Computed values

DD-RSH-CAM run on Cs2LiCoC6N6 (space group Fm-3m), neutral C interstitial, 32-atom cell finished: theoretical max. energy gap near E_F = 6.701 eV, theoretical HOMO-LUMO gap = 6.701 eV, net magnetic moment of the simulation cell (spin only) = 2 μB, largest single-site spin moment (m_max) = 1.494 μB
HSE run on Tl4Br3At (space group Cmmm), Zn substituting for Tl (next to 2 At and 4 Br), 1 in 16 finished: theoretical max. energy gap near E_F = 1.191 eV, theoretical HOMO-LUMO gap = 1.044 eV, net magnetic moment of the simulation cell (spin only) = 1 μB, largest single-site spin moment (m_max) = 0.400 μB